DFT results

[optB88-vdW//rev-vdW-DF2] reaction Ru(EtCp)(dmpd)* + O* → Ru(cyclo[C(CHCH3)CHCHCHCH])(dmpd)* + OH* on Ru(0001) precovered with 7.5 O per nm², 1.59 nm² cell, dmpd: 2,4-dimethylpentadienyl (remark: the same calculation in rev-vdW-DF2 missed its lab check on clean surfaces' barriers; the barrier may be too high, as the path starts above the reactants' lowest state): activation energy relative to the separately adsorbed reactants = 1.52 eV
[rev-vdW-DF2] reaction MoO(CH₃)Cl₃* + H* → MoOCl₃* + CH₄* on the Mo(111) surface (remark: this method missed its lab check; only an estimate, as no saddle converged; a reactant or product has no intact minimum; further bonds break past the saddle): activation energy relative to the separately adsorbed reactants = 0.34 eV
[optB88-vdW//rev-vdW-DF2] the reaction H2O* + Cl* → HCl* + OH* on Rh(211) (remark: the same calculation in rev-vdW-DF2 missed its lab check; freeing the products takes more than this barrier; a reactant or product has no intact minimum): activation energy relative to the separately adsorbed reactants = 1.21 eV